| Crystal | System | Functional | Remark | Activation energy difference relative to bulk diffusion, along the easiest direction [eV] | Minimum Q_gb plus segregation energy, relative to lattice diffusion [eV] |
|---|---|---|---|---|---|
| diffusion of Ru along the coincidence interface between Ir(111) and Ti-terminated TiN(111) | commensurate 16:13 interface supercell, rotated 13.9°, TiN strained 0.8%/0.8% | r2SCAN | this method missed its lab check; an idealized interface; metastable, as the host can rebuild around the defect; not relaxed in its magnetic state | -0.35 | -0.31 |
| Mn diffusion along the Σ13 (431)[-111] symmetric tilt grain boundary in fcc Cu | - | PBEsol | the same calculation in r2SCAN missed its lab check; may depend on the cell's width | -0.41 | -0.69 |